{"formula": "Pt-Ni compound Pt4Ni", "sg": "I4/m, No. 87", "case": "neutral O(i), supercell size: 30 atoms", "xc": "HSE06", "net spin moment of the cell [μB]": 18.01, "largest spin moment on one atom [μB]": 1.447}
{"formula": "gadolinium manganese silicide (GdMn2Si2)", "sg": "I4/mmm, No. 139", "case": "(100) face, thickness t = 3.9 Å", "xc": "HSE06", "computed band gap [eV]": 0.00}
{"formula": "La-Y-Bi compound LaYBi", "sg": "P4/nmm, No. 129", "case": "(100) face, thickness t = 9.2 Å", "xc": "LDA", "work function [eV]": 3.34}
{"formula": "Cu3Ni3Sn2", "sg": "Pm", "xc": "MACE-MPA-0 (machine-learned potential)", "transverse speed of sound in a polycrystal [km/s]": 2.215, "elastic Debye temperature [K]": 311.1}
{"formula": "Fe-Co-Ni-Al compound FeCoNiAl", "sg": "F-43m, No. 216", "case": "neutral Al(Fe), supercell size: 32 atoms", "xc": "PBEsol+DMFT", "largest lasting moment of a d shell in the paramagnet [μB]": 2.519, "largest instantaneous moment of a d shell [μB]": 2.735}
{"formula": "Zr3AlC2 MAX phase", "case": "Ca(Zr) (6-fold site), 1 out of 18", "xc": "r2SCAN+SOC", "density of states within about 0.4 eV of the Fermi level [states/eV per atom]": 0.293}
{"formula": "V-Rh-Cu compound V6RhCu", "sg": "Pm-3, No. 200", "case": "neutral v(Rh), 32-atom supercell, referenced to the pure elements", "xc": "r²SCAN", "formation energy [eV]": 4.64}
{"formula": "Cd3Pb5Sn2Se4Te6", "sg": "C2, No. 5", "xc": "PBEsol", "remark": "doubtful: the cell and its end members may not have kept one structure", "energy of mixing from Pb4SnSe2Te3 and Cd4SnSe2Te3 in the Imm2 structure [meV/atom]": 17.68}
{"formula": "silver ruthenium bromide (Ag2RuBr6)", "sg": "R-3, No. 148", "xc": "BEEF-vdW", "shear modulus (Hill average) [GPa]": 5.97, "Young's modulus (Hill average) [GPa]": 15.74, "elastic constant C11 [GPa]": 35.46, "elastic constant C12 [GPa]": 19.30, "elastic constant C13 [GPa]": 5.68, "elastic constant C33 [GPa]": 15.43}
{"formula": "gallium nitride (GaN)", "case": "(110) thin film, with a thickness of about 8 Å", "xc": "HSEsol", "computed smallest direct gap [eV]": 0.413}
{"formula": "hafnium titanium vanadium nitride (HfTi3VN5)", "sg": "Cm, No. 8", "case": "neutral v(Ti) (site 2 of 3), supercell size: 30 atoms", "xc": "PBEsol", "density of states within about 0.4 eV of the Fermi level [states/eV per atom]": 0.390, "spin polarisation near the Fermi level [%]": 6.20, "net spin moment of the cell [μB]": 1.035, "largest spin moment on one atom [μB]": 0.307}
{"formula": "Zn6S5Se", "sg": "Pm, No. 6", "case": "neutral V(Zn) (site 2 of 6), 24-atom supercell, referenced to the pure elements", "xc": "PBEsol", "formation energy [eV]": 3.70}